Task: estimate the rev-vdW-DF2 result for the reaction HI* → H* + I* on Ru(0001) precovered with 2.5 acac per nm² (1.59 nm² cell, acac: acetylacetonate) (remark: this method missed its lab check on clean surfaces' barriers; an adsorbed state may be short-lived; only a state on top of the layer, and a chemisorbed one may have been missed; the layer rearranges into a higher form than its reference, and a lower one may exist; a lower path, on which other bonds change too, may exist; the saddle is mainly another motion than the bond's breaking).
Answer: activation barrier relative to the adsorbed reactant 0.48 eV

Q: What does r2SCAN+rVV10//rev-vdW-DF2 give for the reaction Ir(EtCp)(chd)* → Ir(cyclo[C(CHCH3)CHCHCHCH])(chd)* + H* on Ir(111) precovered with 5.6 CO per nm² (1.61 nm² cell, chd: 1,3-cyclohexadiene) (remark: the same calculation in rev-vdW-DF2 missed its lab check on clean surfaces' barriers)?
A: The activation barrier relative to the adsorbed reactant is 0.74 eV and the transition-state destabilisation relative to the clean surface, both energies referenced to the gas (positive = less stable) is 0.28 eV.

Q: What does r2SCAN+rVV10//rev-vdW-DF2 give for the reaction MoHCp(CO)3* → MoHCp(CO)2* + CO* on Mo(110) precovered with 9.1 NH per nm² (1.75 nm² cell) (remark: the same calculation in rev-vdW-DF2 missed its lab check on clean surfaces' barriers; an adsorbed state may be short-lived; it may split as it lands; the layer has a lower arrangement that the search missed)?
A: The activation barrier relative to the adsorbed reactant is 0.31 eV.

Task: estimate the RPBE//rev-vdW-DF2 result for the reaction HCOOH* → HCO* + OH* on Rh(211) precovered with 1.7 (MeCp) per nm² (1.78 nm² cell) (remark: the layer has a lower arrangement that the search missed).
Answer: activation barrier relative to the adsorbed reactant 0.49 eV